- TaNbW<sub>2</sub>S<sub>8</sub>, isolated sheet: r²SCAN mean density of states in a window of roughly ±0.4 eV centred on E<sub>F</sub> 0.394 states/eV per atom
- CoAgAs<sub>4</sub> (010) surface [P2<sub>1</sub>/c, #14], film 9.0 angstroms in thickness: PET-OMat-S (machine-learned potential) E<sub>surf</sub> 0.5 J m⁻²
- PdP<sub>2</sub> (100) surface [C2/c, #15], film 11.8 angstroms in thickness: r²SCAN mean nearest-neighbour (NN) spacing 2.241 Å, separation of the film's two opposite outermost atomic planes 8.956 Å, shortest nearest-neighbor distance 2.202 Å
- TiNbO<sub>4</sub> (100) surface [I-4m2, #119], film 7.9 angstroms in thickness: r²SCAN (remark: doubtful: it includes the strain energy of another functional's geometry) E<sub>surf</sub> 0.8 J m⁻²
- hexagonal-diamond Ge [P63/mmc], (11-20) surface, 4.0 Å film, hydrogen-capped: r²SCAN calculated smallest direct gap 3.365 eV
- TaMoS<sub>2</sub>Se<sub>2</sub> [Pm, #6], isolated sheet, 1L: rev-vdW-DF2 calculated energy gap 0.0 eV
- NbOCl<sub>3</sub> [P-42<sub>1</sub>m, #113], N on the O site (N<sub>O</sub>), x_N = 25%: GGA-PBEsol total spin magnetic moment of the cell 1 Bohr magnetons, max. atomic spin moment m<sub>s</sub> 0.910 Bohr magnetons
- K<sub>2</sub>S<sub>3</sub> [Cmc2<sub>1</sub>, #36]: r2SCAN+D3(BJ) calculated energy gap 1.6 eV
- InGaZnO<sub>4</sub> (11-20) surface [R3m, #160], film 6.6 angstroms in thickness: GGA-PBE (remark: doubtful: it includes the strain energy of another functional's geometry) E<sub>surf</sub> 0.9 J m⁻²
- Y2ScInN4 [I-4m2]: MACE-MPA-0 (machine-learned potential) cell volume per atom 14 Å3/atom
- B1 InP: GGA-PBE (remark: doubtful) mean density of states in a window of roughly ±0.4 eV centred on E<sub>F</sub> 0.485 states/eV per atom
- Zn<sub>3</sub>STe<sub>2</sub> [F222, #22]: GGA-PBE lattice parameter along the a axis 5.954 Å, b-axis length 5.956 Å, unit-cell parameter c 17.72 Å, density 5.110 g/cm^3, mean nearest-neighbour (NN) spacing 2.542 Å, average distance from S to its 4 nearest neighbors 2.441 Å
- ordered W<sub>0.25</sub>Mo<sub>0.75</sub>Se<sub>2</sub> [Pmm2, #25], Bi on the Mo site (Bi<sub>Mo</sub>) (site 2 of 3), substituted fraction x = 1/6: PET-OMat-S+D3(BJ) (machine-learned potential) substitution energy E<sub>sub</sub> 4.8 eV
- 2H-WS<sub>2</sub> [P6<sub>3</sub>/mmc, #194], isolated sheet, 3-layer: rev-vdW-DF2 cleaving energy 0.4 J m⁻²
- SnS<sub>2</sub> (110) surface [I-42d, #122], film 9.5 angstroms in thickness: GGA-PBE (remark: doubtful: it includes the strain energy of another functional's geometry) E<sub>surf</sub> 0.5 J m⁻²
- MgO, (0001) surface slab, approximately 11 Å thick: LDA ionization energy 5.7 eV
- BAs, neutral As vacancy defect (Vac<sub>As</sub>) in a sheet, 32 atoms per supercell: GGA-PBEsol total spin magnetic moment of the cell 1 Bohr magnetons, max. atomic spin moment m<sub>s</sub> 0.159 Bohr magnetons
- TaSSe [P6<sub>3</sub>mc, #186], isolated sheet, 2-layer: SCAN mean density of states in a window of roughly ±0.2 eV centred on E<sub>F</sub> 0.750 states/eV per atom
- Ge<sub>2</sub>BiSbTeSe<sub>4</sub> [Cm, #8]: r²SCAN (remark: doubtful: it includes the strain energy of another functional's geometry) formation energy -0.2 eV atom⁻¹
- hexagonal WC [P-6m2], neutral C interstitial, under +0.5% of biaxial strain in the (0001) plane, 36-atom cell, W-rich: GGA-PBE ΔE<sub>f</sub> 5.4 eV
- Sr<sub>2</sub>PbTiO<sub>6</sub> [P4mm, #99], vanadium on the Ti site, substituted fraction x = 1/4: GGA-PBE substitution energy E<sub>sub</sub> 1.9 eV
- NbMo (010) surface [Cmmm, #65], film 9.2 angstroms in thickness: GGA-PBE E<sub>surf</sub> 2.4 J m⁻²
- C15 HfW2 [Fd-3m]: GGA-PBEsol mean density of states in a window of roughly ±0.4 eV centred on E<sub>F</sub> 0.448 states/eV per atom
- alpha-PbF<sub>2</sub> (001) surface, film 11.5 angstroms in thickness: GGA-PBE mean nearest-neighbour (NN) spacing 2.397 Å, separation of the film's two opposite outermost atomic planes 9.917 Å, shortest nearest-neighbor distance 2.276 Å